First-principles data

Q: What does r2SCAN give for Sr2AuZn4Si3 (space group P-4m2)?
A: The wavelength (dip in reflectance) is 730 nm and the reflectance (dip in reflectance) is 41 %.

Task: estimate the r2SCAN result for Mg6ScCa5 (space group Immm).
Answer: wavelength (dip in reflectance) 470 nm and reflectance (dip in reflectance) 52 %

Q: What does r2SCAN give for IrRhTi4 (space group C2/m)?
A: The wavelength (dip in reflectance) is 700 nm and the reflectance (dip in reflectance) is 57 %.

Task: estimate the r2SCAN+rVV10 result for Bi2ZrMg (space group P4/mmm).
Answer: wavelength (dip in reflectance) 560 nm and reflectance (dip in reflectance) 52 %

Q: What does r2SCAN give for FeMoSb (space group F-43m)?
A: The wavelength (dip in reflectance) is 520 nm and the reflectance (dip in reflectance) is 50 %.

Q: What does r2SCAN give for ordered TiZnGa0.5Al0.5 (space group P-6m2)?
A: The wavelength (dip in reflectance) is 480 nm and the reflectance (dip in reflectance) is 39 %.

Task: estimate the r2SCAN+rVV10 result for Bi2Sn3PdCa3 (space group P-62m).
Answer: wavelength (dip in reflectance) 660 nm and reflectance (dip in reflectance) 46 %

Task: estimate the r2SCAN result for TaCaAs2 (space group R-3m).
Answer: wavelength (dip in reflectance) 530 nm and reflectance (dip in reflectance) 30 %

Task: estimate the r2SCAN+rVV10 result for ScCu3Te4 (space group P-43m).
Answer: wavelength (dip in reflectance) 710 nm and reflectance (dip in reflectance) 8 %

Q: What does r2SCAN give for W2ScLaC3 (space group Cm)?
A: The wavelength (dip in reflectance) is 500 nm and the reflectance (dip in reflectance) is 38 %.

Task: estimate the r2SCAN result for RhBaAsF (space group P4/nmm).
Answer: wavelength (dip in reflectance) 480 nm and reflectance (dip in reflectance) 27 %

Task: estimate the r2SCAN result for PdCa2Ge3 (space group Fmmm).
Answer: wavelength (dip in reflectance) 430 nm and reflectance (dip in reflectance) 42 %

Q: What does r2SCAN give for Zn4Au2Sc (space group P4_2/mnm)?
A: The wavelength (dip in reflectance) is 490 nm and the reflectance (dip in reflectance) is 57 %.

Task: estimate the r2SCAN result for ZnTi4PN2 (space group P-6m2).
Answer: wavelength (dip in reflectance) 560 nm and reflectance (dip in reflectance) 49 %

Task: estimate the r2SCAN result for Sc6FeCo (space group I4/mmm).
Answer: wavelength (dip in reflectance) 600 nm and reflectance (dip in reflectance) 43 %

Q: What does r2SCAN give for Ag4TeS4 (space group I4/m)?
A: The wavelength (dip in reflectance) is 570 nm and the reflectance (dip in reflectance) is 24 %.

Task: estimate the r2SCAN result for Ag3Ca3AsP2 (space group P-62m).
Answer: wavelength (dip in reflectance) 630 nm and reflectance (dip in reflectance) 35 %

Q: What does r2SCAN give for Cd3YbO4 (space group Cmmm)?
A: The wavelength (dip in reflectance) is 720 nm and the reflectance (dip in reflectance) is 4 %.

Q: What does r2SCAN give for CaLaMgAg (space group P4mm)?
A: The wavelength (dip in reflectance) is 450 nm and the reflectance (dip in reflectance) is 51 %.

Q: What does r2SCAN give for AlRu2Y2 (space group Immm)?
A: The wavelength (dip in reflectance) is 530 nm and the reflectance (dip in reflectance) is 49 %.

Q: What does r2SCAN give for Pd4NbGe (space group C2/c)?
A: The wavelength (dip in reflectance) is 460 nm and the reflectance (dip in reflectance) is 54 %.

Task: estimate the r2SCAN result for In4Ag6Ba (space group P-6).
Answer: wavelength (dip in reflectance) 540 nm and reflectance (dip in reflectance) 59 %

Q: What does r2SCAN give for PtSrP2 (space group P2/m)?
A: The wavelength (dip in reflectance) is 520 nm and the reflectance (dip in reflectance) is 36 %.

Q: What does r2SCAN give for Ru2NbHf (space group P4/mmm)?
A: The wavelength (dip in reflectance) is 700 nm and the reflectance (dip in reflectance) is 48 %.